| Crystal | Symmetry | Case | Theory | Result |
|---|---|---|---|---|
| Ir2SnB2 | I4/mmm | - | DFT-PBEsol | formation energy -0.1 eV/atom |
| BaAl2Ga2O7 | P63/m | under 6 GPa | hybrid DFT (HSE06) | change in volume -3.435 % |
| CdGaBiSe | R3m | - | hybrid DFT (HSE06) | density of states within about 0.2 eV of the Fermi level 0.018 states/eV per atom |
| Cs2SCl4Br2 | I4/mmm | - | SCAN | electron effective mass 0.69 m_e |